DFT results

crystal  symmetry  theory  result
orthorhombic MgTiZrPd  Cmm2  r²SCAN+SOC  density of states within about 0.4 eV of the Fermi energy 0.650 states/eV per atom
In2B5N4As3  Cm  AM05  density of states within about 0.4 eV of the Fermi energy 0.184 states/eV per atom
orthorhombic BaAuAgSn2  F222  DFT-PBEsol  density of states within about 0.4 eV of the Fermi energy 0.396 states/eV per atom; Γ-point frequency of the computational cell's topmost phonon branch 165.7 cm-1
Mn4Rh4BiSb3  P-43m  AM05  density of states within about 0.4 eV of the Fermi energy 0.679 states/eV per atom; degree of spin polarisation around EF 8.80 %; maximum spin magnetic moment on a single atom 3.630 μ_B